Calculated properties

## Cl replacing Al at the coincidence-site interface joining the (111) face of Al3Sc to the N-terminated (000-1) face of wurtzite AlN, one solute atom per 1.16 nm², matched at 4:13 surface cells, rotated by 13.9°, AlN strained by 3.2% and 3.2%
RPBE results
remark: the same calculation in r2SCAN missed its lab check; an idealized interface, with no sites tried inside the AlN; the conductor would break within itself first; the fracture surfaces are metastable
Rice-Wang change in the work of separation per solute atom (negative if embrittling) (solute on the Al3Sc fracture surface): -2.22 eV

## oxygen vacancy (V_O) in low-density amorphous InGaZnO$_4$ (ρ = 4.75 g/cm³), model 8 (168 atoms/cell)
HISS + transition-state theory with r²SCAN prefactors results
remark: a learned potential made the glass; not checked against measurements; corrected for the glass's own relaxation; a lower path may be missing
log10 of the diffusivity's Arrhenius prefactor in cm²/s (charge +2, 100 to 400 °C): -2.6

## thermal ALD of MoSi2 on Si-terminated hexagonal MoSi2(10-11) from MoH2Cp2, then SiH3N(CH3)2, doses: 10 Pa for 2 s then 100 Pa for 10 s, with 5 s purges
a mean-field microkinetic model on r²SCAN+rVV10//rev-vdW-DF2 (worse than guessing on published processes) results
remark: this model missed its lab check; growth from the precursor alone may be false; the model has no sink for the precursor's carbon, so any that stays limits growth; saturation is unsure, as dense layers rebuild the surface; no growth of MoSi2; that may be false, as this functional puts deposition too far uphill
net Mo growth per cycle (100 °C): 0.00 atoms/nm²
net Si growth per cycle (100 °C): 0.00 atoms/nm²

## bare Re(0001), ordered monolayer of the thiol C12H26S (R-SH → RS* + ½ H2, R = dodecyl), 4.36 molecules per nm², 2 per cell
optB88-vdW on rev-vdW-DF2 geometries results
remark: this kind of calculation missed its lab check; such changes were mostly too negative; noisy by about 0.05 eV
change in work function on coating: -1.61 eV

## reaction Ni(iPr-amd)2* → Ni(iPr-amd)* + iPr-amd* on Ni/Si-terminated NiSi(111) precovered with 1.3 N(CH3)2 per nm², 1.54 nm² cell, iPr-amd: N,N'-diisopropylacetamidinate
harmonic transition-state theory on rev-vdW-DF2 results
remark: this method missed its lab check on clean surfaces' barriers; the surface itself rearranges; the layer rearranges into a higher form than its reference, and a lower one may exist; DFT didn't follow the whole path; may be too fast, as any rise to the separated fragments isn't counted
log10 of the reaction probability per collision from the gas (300 °C, if the layer doesn't block it): 0.0

## α-SnO (P4/nmm, #129), N atom occupying an O lattice site adjacent to interstitial H, charge 0, C1 but nearly Cs symmetry, local vibrational mode: the 4th highest of 4, mainly a stretch of Sn-N
r²SCAN results
remark: may lie within the host's longitudinal optical band
share of the mode's kinetic energy (on the defect's N): 0.37
share of the mode's kinetic energy (on a nearby O): 0.08
angle of the motion from the c axis (for the defect's N): 57 degrees

## gas-phase proton-transfer reaction In(CH$_3$)(OH)$_2$ + H$_2$O → In(OH)$_3$ + CH$_4$
transition-state theory with Eckart tunneling on r²SCAN-D4//ωB97X-D3(BJ) results
remark: the same calculation in ωB97M-V missed its lab check on rates
log10 of the rate constant in cm³ molecule⁻¹ s⁻¹ (100 °C, high-pressure limit): -21.7
log10 of the rate constant in cm³ molecule⁻¹ s⁻¹ (200 °C, high-pressure limit): -20.1
log10 of the rate constant in cm³ molecule⁻¹ s⁻¹ (300 °C, high-pressure limit): -18.9
log10 of the rate constant in cm³ molecule⁻¹ s⁻¹ (400 °C, high-pressure limit): -18.0

## A-La$_2$O$_3$, Mn atom occupying a La lattice site, charge 0, spin 2, about C1 symmetry, nucleus: O with 1 Mn at 1.93 Å and 4 La at 2.72 to 2.89 Å, 1.93 Å from the atom with the most spin
DD-PBE0 on HSE06 geometries results
isotropic ¹⁷O hyperfine coupling a: -0.87 MHz
axial ¹⁷O hyperfine coupling b (A∥ = a + 2b): 3.09 MHz
quadrupole coupling eQVzz/h of ¹⁷O: -3.43 MHz
net spin on the atom (in its Voronoi cell): 0.027 electrons

## HfO$_2$/SiO$_2$/Si(110), interstitial H (charge +1; 5.2 Å into the amorphous HfO2 from the SiO2/HfO2 interface nearest the channel's lower face; nearest its centre are H at 0.0 Å, O at 1.0 Å and O at 2.0 Å) in a stack
PBEsol on HSE06 geometries results
remark: atoms' shifts narrowly missed their lab check; one small model of the interface; includes a wider rearrangement of the stack
initial-state O 1s binding-energy shift caused by the defect (one atom 3.1 Å from the defect's centre): 0.17 eV
initial-state Hf 4f binding-energy shift caused by the defect (one atom 3.3 Å from the defect's centre, the lower in value of 2 sorts there): 0.10 eV
initial-state Hf 4f binding-energy shift caused by the defect (one atom 3.3 Å from the defect's centre, the higher in value of 2 sorts there): 0.72 eV
initial-state O 1s binding-energy shift caused by the defect (one atom 3.3 Å from the defect's centre): 0.11 eV
initial-state O 1s binding-energy shift caused by the defect (one atom 3.4 Å from the defect's centre): 0.04 eV
initial-state O 1s binding-energy shift caused by the defect (one atom 3.5 Å from the defect's centre, the lower in value of 2 sorts there): -0.30 eV

## ZnO (P6$_3$mc, #186), wurtzite, [2$\bar{1}$$\bar{1}$0] tension under constant 2 GPa hydrostatic tensile stress, other stress components relaxed, stress and strain relative to the hydrostatic state
HSE06 on r²SCAN geometries results
remark: on a coarse k-mesh that may miss the band edges
band gap (at r2SCAN's highest stress): 2.29 eV

## a-Ga-Zn-O (cation ratio Ga:Zn = 1:1), Ga atom (bonded to 4 O; 3.83 Å from the defect) at an O vacancy holding two H (charge +2; as one H on metal and a hydroxyl; the missing O was bonded to 1 Ga and 2 Zn; nearest metals Ga at 1.7 Å, Zn at 2.1 Å, Zn at 2.1 Å, Zn at 2.9 Å and Zn at 3.8 Å)
r²SCAN results
remark: not checked against measurements; a learned potential made the glass; without the cell's charged background, about 0.2 eV higher per unit of positive charge; with the core hole its sign may differ
initial-state Ga 1s binding-energy shift (relative to its element's mean in the defect-free film): 0.42 eV
initial-state Ga 1s binding-energy shift (relative to the same atom without the defect): 0.18 eV

## interstitial H in amorphous In-Ga oxide (In:Ga = 1:5), 180-atom sample no. 3
DD-PBE0 + transition-state theory with r²SCAN prefactors results
remark: a learned potential made the glass; the activation energy is too high, to judge by measurements
log10 of the diffusivity's Arrhenius prefactor in cm²/s (charge +1, 100 to 400 °C): -0.9

## a-In-Zn-O (cation ratio In:Zn = 1:5), Zn atom (bonded to 4 O; 3.90 Å from the defect) at interstitial H (charge -1; as a hydroxyl; nearest metals Zn at 2.3 Å, Zn at 2.5 Å, Zn at 2.5 Å, Zn at 2.5 Å and In at 2.8 Å)
LAK on r²SCAN geometries results
remark: such values missed their lab check; a learned potential made the glass; it may ionize in a larger cell; metals trap two of the electrons, and in HSE06 such forms are almost never as stable as charge +1; includes a lasting rearrangement of the glass
quadrupole coupling C_Q of ⁶⁷Zn: 15.7 MHz

## SiMeCl3 adsorbed on bare monoclinic ZrO2(-111), intact molecule, surface coverage 0.75 nm^-2
r²SCAN+rVV10 results
remark: at best metastable, as a reacted form is lower in r2SCAN+rVV10
net Bader charge on the adsorbate: 0.08 e
vacuum level shift on adsorption: 0.85 eV

## the reaction SiH2I2* → SiH2I* + I* on Si-terminated NiSi2(111) precovered with 1.7 PF3 per nm², 1.15 nm² cell
rev-vdW-DF2 results
remark: not checked against measurements; an adsorbed state may be short-lived
reaction energy (each species adsorbed separately): -1.25 eV

## iron impurity at the CSL Σ5 (210)[001] symmetric tilt boundary in fcc copper, solute swapped for a Cu atom 2.6 Å from the plane of the boundary, one per 0.86 nm² of boundary area
r²SCAN results
remark: this method missed its lab check
segregation energy from a substitutional site in bulk Cu (negative if bound): -0.04 eV